α-quartz SiO₂, Ge_Si–C_O, charge 0, spin 1, about C1 symmetry, nucleus: O with 2 Si at 1.61 Å, 3.22 Å from the atom with the most spin by HSE06 -> ¹⁷O A-tensor eigenvalue of smallest magnitude -2.34 MHz, principal component of A(¹⁷O) with the second-largest magnitude -2.38 MHz, ¹⁷O A-tensor eigenvalue of largest magnitude -5.20 MHz, A_iso^core(¹⁷O) 0.52 MHz
wurtzite ZnO [P63mc], N on O's site, charge +2, spin 1/2, about Cs symmetry, nucleus: O with 1 N at 1.36 Å and 1 Zn at 2.00 Å, 1.36 Å from the atom with the most spin by HSE06 (remark: this charge is never the stable one) -> ¹⁷O A-tensor eigenvalue of smallest magnitude 23.8 MHz, principal component of A(¹⁷O) with the second-largest magnitude 26.8 MHz, ¹⁷O A-tensor eigenvalue of largest magnitude -158 MHz, A_iso^core(¹⁷O) 51.1 MHz
corundum (Al₂O₃), Hf_Al, charge 0, spin 1/2, about C3 symmetry, nucleus: O with 3 Al at 1.83 to 1.96 Å and 1 Hf at 2.03 Å, 2.03 Å from the atom with the most spin, mean of 3 alike by HSE06 -> ¹⁷O A-tensor eigenvalue of smallest magnitude 4.81 MHz, principal component of A(¹⁷O) with the second-largest magnitude 4.92 MHz, ¹⁷O A-tensor eigenvalue of largest magnitude -5.08 MHz, A_iso^core(¹⁷O) 1.43 MHz
monoclinic HfO₂ [P2₁/c], Nᵢ–Nᵢ, charge +1, spin 1/2, about C1 symmetry, nucleus: O with 3 Hf at 2.04 to 2.12 Å, 2.53 Å from the atom with the most spin by HSE06 (remark: this charge is never the stable one) -> ¹⁷O A-tensor eigenvalue of smallest magnitude -5.80 MHz, principal component of A(¹⁷O) with the second-largest magnitude -5.93 MHz, ¹⁷O A-tensor eigenvalue of largest magnitude -18.7 MHz, A_iso^core(¹⁷O) 3.28 MHz
anatase (TiO₂), Cu_Ti, charge +2, spin 5/2, about Cs symmetry, nucleus: O with 2 Ti at 1.92 to 1.95 Å and 1 Cu at 1.98 Å, 1.98 Å from the atom with the most spin, mean of 2 alike by HSE06 (remark: a lower, rearranged state exists) -> ¹⁷O A-tensor eigenvalue of smallest magnitude -8.68 MHz, principal component of A(¹⁷O) with the second-largest magnitude -10.6 MHz, ¹⁷O A-tensor eigenvalue of largest magnitude -24.0 MHz, A_iso^core(¹⁷O) 4.81 MHz
hafnon (HfSiO₄), V_Si, charge -3, spin 1/2, about Cs symmetry, nucleus: O with 2 Hf at 1.91 to 1.97 Å, 2.6 Å from the atom with the most spin by HSE06 (remark: this charge is never the stable one) -> ¹⁷O A-tensor eigenvalue of smallest magnitude -3.90 MHz, principal component of A(¹⁷O) with the second-largest magnitude -4.23 MHz, ¹⁷O A-tensor eigenvalue of largest magnitude -13.3 MHz, A_iso^core(¹⁷O) 2.11 MHz
MgO, C_O, charge +3, spin 1/2, about Cs symmetry, nucleus: O with 6 Mg at 2.07 to 2.15 Å, 2.48 Å from the atom with the most spin by HSE06 (remark: this charge is never the stable one) -> ¹⁷O A-tensor eigenvalue of smallest magnitude -17.6 MHz, principal component of A(¹⁷O) with the second-largest magnitude -17.6 MHz, ¹⁷O A-tensor eigenvalue of largest magnitude -45.8 MHz, A_iso^core(¹⁷O) 7.33 MHz
InGaZnO₄ [P2/m], V_In, Ga and Zn ordered in rows, charge -2, spin 1/2, on the In site with 6 O at a mean 2.19 Å, about Cs symmetry, nucleus: O with 1 Zn at 2.02 Å and 2 In at 2.23 Å, with the most spin by HSE06 -> ¹⁷O A-tensor eigenvalue of smallest magnitude 81.9 MHz, principal component of A(¹⁷O) with the second-largest magnitude 82.8 MHz, ¹⁷O A-tensor eigenvalue of largest magnitude -316 MHz, A_iso^core(¹⁷O) 114 MHz
monoclinic ZrO2 [P21/c], As on O's site, charge +2, spin 1/2, on the O site with 3 Zr at a mean 2.09 Å, about C1 symmetry, nucleus: O with 1 As at 1.90 Å and 3 Zr at 2.21 to 2.24 Å, 1.9 Å from the atom with the most spin by HSE06 (remark: this charge is never the stable one) -> ¹⁷O A-tensor eigenvalue of smallest magnitude -7.33 MHz, principal component of A(¹⁷O) with the second-largest magnitude -9.79 MHz, ¹⁷O A-tensor eigenvalue of largest magnitude -38.8 MHz, A_iso^core(¹⁷O) 6.87 MHz
AlN, V_N–O_N, charge -1, spin 1/2, about Cs symmetry, nucleus: O with 3 Al at 1.81 to 1.89 Å, part of the defect, 2.54 Å from the atom with the most spin by HSE06 -> ¹⁷O A-tensor eigenvalue of smallest magnitude -0.71 MHz, principal component of A(¹⁷O) with the second-largest magnitude -1.76 MHz, ¹⁷O A-tensor eigenvalue of largest magnitude -2.90 MHz, A_iso^core(¹⁷O) 0.60 MHz